Calculated properties

harmonic transition-state theory on rev-vdW-DF2 predicts that the reaction CH3CHCHCH2* → CH2CHCHCH2* + H* on Ru(0001) (remark: this method missed its lab check on barriers) has a log10 of the forward rate coefficient in s⁻¹ at 200 °C of 11.3, a log10 of the forward rate coefficient in s⁻¹ at 300 °C of 11.5, a log10 of the forward rate coefficient in s⁻¹ at 400 °C of 11.7 and a 300 °C reverse rate constant per site at unit coverages, log10(k/s⁻¹) of 6.9. harmonic transition-state theory on RPBE//rev-vdW-DF2 predicts that the CH$_3$OH* + F* → CH$_3$O* + HF* step on the (111) surface of Mo (remark: a lower minimum lies just before the saddle) has a lg(k$_f$/s⁻¹) at 200 °C, site-normalised, unit coverages of 5.7, a lg(k$_f$/s⁻¹) at 300 °C, site-normalised, unit coverages of 6.9 and a lg(k$_f$/s⁻¹) at 400 °C, site-normalised, unit coverages of 7.7.